Calculated properties

- (Be, Si) co-doped layered hexagonal AlN with 8.33% Be and 8.33% Si on the cation sites, layers held flat, stress-free, one quasi-random Al40Be4Si4N48 cell: r2SCAN+rVV10 volume per cation site 18.89 Å³, c/a ratio 1.286
- polar orthorhombic (Pca21) ZrO2 with V on 6.25% of the cation sites and N on 3.12% of the anion sites, stress-free, one quasi-random Zr30V2O62N2 cell: r2SCAN+rVV10 volume per cation site 33.82 Å³, mean polar displacement of the anions from their fluorite sites 0.263 Å
- vacancy-compensated Cr-doped Pca2₁ HfO2, Cr on 12.5% of cation sites and vacancies on 3.12% of O sites, stress-free, one quasi-random Hf28Cr4O62 cell, uniform polarization reversal with oxygen crossing the cation planes, through Pbcm: r2SCAN+rVV10 (remark: includes an atom's hop to another site) volume per cation site (at the transition state) 32.49 Å³, calculated band gap (at the transition state) 1.90 eV
- wurtzite AlN with Ca on 16.7% of the cation sites and Ti on 16.7% of the cation sites, (0001) film at -2% biaxial strain, one quasi-random Al32Ca8Ti8N48 cell, uniform polarization reversal through the layered hexagonal structure: r2SCAN+rVV10 volume per cation site (at the transition state) 20.45 Å³, c/a ratio (at the transition state) 1.462, calculated band gap (at the transition state) 0.95 eV
- w-ZnS:Mg with Mg at 50% of cation sites, stress-free, one quasi-random Zn24Mg24S48 cell: r2SCAN+rVV10 volume per cation site 41.81 Å³, c/a ratio 1.625, mean internal parameter u 0.3768
- zinc blende GaN with Sr on 16.7% of the cation sites and Ge on 16.7% of the cation sites, stress-free, one quasi-random Ga32Sr8Ge8N48 cell: r2SCAN+rVV10 volume per cation site 25.10 Å³
- B1-phase AlN with B occupying 8.33% and Gd occupying 8.33% of cation sites, stress-free, one quasi-random Al40B4Gd4N48 cell: r2SCAN+rVV10 volume per cation site 18.13 Å³
- polar orthorhombic (Pca21) Hf0.5Zr0.5O2 with La on 6.25% of the cation sites and H on 3.12% of the anion sites, stress-free, one quasi-random Hf15Zr15La2O62H2 cell, lowest unconstrained path found for polarization reversal in 32 formula units: r2SCAN+rVV10 volume per cation site (at the transition state) 33.80 Å³, calculated band gap (at the transition state) 4.32 eV
- polar orthorhombic (Pca21) Hf0.5Zr0.5O2 with Ag on 6.25% of the cation sites and compensating vacancies on 4.69% of the O sites, stress-free, one quasi-random Hf15Zr15Ag2O61 cell, uniform polarization reversal through the tetragonal structure: r2SCAN+rVV10 (remark: the tetragonal structure is distorted) volume per cation site (at the transition state) 33.75 Å³, calculated band gap (at the transition state) 2.98 eV
- Li and Hf co-doped wurtzite AlN (2.08% and 4.17% of cation sites, respectively), stress-free, one quasi-random Al45Hf2LiN48 cell, uniform polarization reversal through the layered hexagonal structure: r2SCAN+rVV10 volume per cation site (at the transition state) 19.99 Å³, c/a ratio (at the transition state) 1.302, calculated band gap (at the transition state) 3.58 eV
- charge-compensated Ga-doped tetragonal Hf0.25Zr0.75O2 (P42/nmc) with Ga on 6.25% of cation sites and vacancies on 1.56% of O sites, stress-free, one quasi-random Zr23Hf7Ga2O63 cell: r2SCAN+rVV10 volume per cation site 33.22 Å³
- vacancy-compensated La-doped Pca2₁ HfO2, La on 12.5% of cation sites and vacancies on 3.12% of O sites, (001) film at -2% biaxial strain, one quasi-random Hf28La4O62 cell, uniform polarization reversal with oxygen crossing the cation planes, through Pbcm: r2SCAN+rVV10 (remark: the polar phase is strongly distorted) volume per cation site (at the transition state) 33.73 Å³, calculated band gap (at the transition state) 3.41 eV
- w-AlN with 2.08% As on the anion sublattice, stress-free, Al48N47As cell: r2SCAN+rVV10 volume per cation site 21.11 Å³, c/a ratio 1.602, mean internal parameter u 0.3817
- vacancy-compensated Tm-doped Pca2₁ HfO2, Tm on 12.5% of cation sites and vacancies on 3.12% of O sites, stress-free, one quasi-random Hf28Tm4O62 cell, uniform polarization reversal through the tetragonal structure: r2SCAN+rVV10 (remark: 4f levels left out) volume per cation site (at the transition state) 33.57 Å³, calculated band gap (at the transition state) 4.52 eV
- polar orthorhombic (Pca21) HfO2 with Sc on 3.12% of the cation sites and V on 3.12% of the cation sites, stress-free, one quasi-random Hf30ScVO64 cell: r2SCAN+rVV10 volume per cation site 33.07 Å³, mean polar displacement of the anions from their fluorite sites 0.270 Å
- tin-doped HfO2 in the polar Pca2_1 phase, Sn on 6.25% of cation sites, (001) film at -2% biaxial strain, one quasi-random Hf30Sn2O64 cell, lowest unconstrained path found for polarization reversal in 32 formula units: r2SCAN+rVV10 volume per cation site (at the transition state) 32.34 Å³, calculated band gap (at the transition state) 4.65 eV
- Hf0.5Zr0.5O2 + 12.5 at.% Gd (cation basis), orthorhombic Pbca, antipolar, with 3.12% of O sites empty to balance the dopant charge, clamped to the polar phase's (111) plane at +2% biaxial strain, in its own lowest orientation, one quasi-random Hf14Zr14Gd4O62 cell: r2SCAN+rVV10 volume per cation site 34.94 Å³, mean in-plane stress (positive if tensile) 5.4 GPa
- vacancy-compensated Ca-doped Pca2₁ Hf0.5Zr0.5O2, Ca on 6.25% of cation sites and vacancies on 3.12% of O sites, clamped to the polar phase's (001) plane at +2% biaxial strain, in its own lowest orientation, one quasi-random Hf15Zr15Ca2O62 cell: r2SCAN+rVV10 volume per cation site 34.45 Å³, mean in-plane stress (positive if tensile) 4.9 GPa
- HfO2 + 6.25 at.% In (cation basis), orthorhombic Pbca, antipolar, with 1.56% of O sites empty to balance the dopant charge, clamped to the polar phase's (001) plane at -2% biaxial strain, in its own lowest orientation, one quasi-random Hf30In2O63 cell: r2SCAN+rVV10 volume per cation site 33.06 Å³, mean in-plane stress (positive if tensile) 0.2 GPa
- polar orthorhombic (Pca21) ZrO2 with Sc on 3.12% of the cation sites and H on 1.56% of the anion sites, stress-free, one quasi-random Zr31ScO63H cell, uniform polarization reversal with oxygen crossing the cation planes, through Pbcm: r2SCAN+rVV10 volume per cation site (at the transition state) 33.03 Å³, calculated band gap (at the transition state) 4.53 eV
- polar orthorhombic (Pca21) Hf0.25Zr0.75O2 with Mg on 6.25% of the cation sites and compensating vacancies on 3.12% of the O sites, stress-free, one quasi-random Zr23Hf7Mg2O62 cell, uniform polarization reversal with the polar and spacer layers swapping roles: r2SCAN+rVV10 volume per cation site (at the transition state) 33.68 Å³, calculated band gap (at the transition state) 4.23 eV
- w-AlN:Fe with Fe at 16.7% of cation sites, stress-free, one quasi-random Al40Fe8N48 cell, uniform polarization reversal through the layered hexagonal structure: r2SCAN+rVV10 (remark: an electronic state is unsure) volume per cation site (at the transition state) 20.07 Å³, c/a ratio (at the transition state) 1.308, calculated band gap (at the transition state) 0.60 eV
- non-polar orthorhombic HfO2 (space group Pbcn) co-doped with 6.25 cat.% Ba and 12.5 cat.% Nb, stress-free, one quasi-random Hf26Nb4Ba2O64 cell: r2SCAN+rVV10 volume per cation site 36.54 Å³
- (Ca, Zr) co-doped layered hexagonal GaN with 16.7% Ca and 16.7% Zr on the cation sites, layers held flat, clamped to the wurtzite phase's (0001) plane at 0% biaxial strain, one quasi-random Ga32Ca8Zr8N48 cell: r2SCAN+rVV10 volume per cation site 24.51 Å³, c/a ratio 1.498, mean in-plane stress (positive if tensile) -13.3 GPa